First-principles data

Q: What does r²SCAN give for tetragonal BaLa2ZnS5 (I4/mcm)?
A: The position of the strongest infrared absorption band is 131 cm-1, the integrated IR intensity (strongest peak) is 1637 km/mol, the total intensity of the IR-active modes is 4443 km/mol and the maximum polar LO phonon wavenumber is 388 cm-1.

Task: estimate the r2SCAN+rVV10 result for Zn3TeSe2 (Cc).
Answer: constant-volume specific heat capacity at 298 K 0.296 J/g·K

Task: estimate the r²SCAN result for Ca2SiS4 (Pnma).
Answer: hole Fröhlich coupling constant 3.3 and electron Fröhlich coupling constant 2.6

Q: What does r²SCAN give for orthorhombic magnesium silicon phosphide (MgSiP2) (Pna2_1)?
A: The one-dimensional rms displacement of Mg atoms at 0 K is 0.060 Å, the one-dimensional rms displacement of Si atoms at 0 K is 0.049 Å and the one-dimensional rms displacement of P atoms at 0 K is 0.050 Å.

Q: What does r2SCAN+rVV10 give for cubic Hg3BeTe4 (P-43m) (at T = 300 K)?
A: The median heat-carrier MFP is 29 nm, the median group velocity vg of the heat carriers is 1.3 km/s and the median heat-carrier lifetime is 16 ps.

Task: estimate the r2SCAN+rVV10 and r2SCAN result for trigonal Bi4SiTe7 (P-3m1).
Answer: total intensity of the IR-active modes 11630 km/mol and maximum polar LO phonon wavenumber 225 cm-1

Q: What does HSE give for tetragonal Mg4VO5 (I4/m)?
A: The ε∞ is 3.34, the n is 1.83, the double refraction is 0.031, the sub-bandgap reflectance is 0.086 and the electronic polarizability is 9.94 Å³ per formula unit.

Task: estimate the r2SCAN+rVV10 result for Bi2Te3 (P-3m1) (at 300 K).
Answer: median velocity of phonons carrying heat along the best-conducting direction 1.0 km/s and median relaxation time τ of the heat carriers in the direction of maximum thermal conductivity 26 ps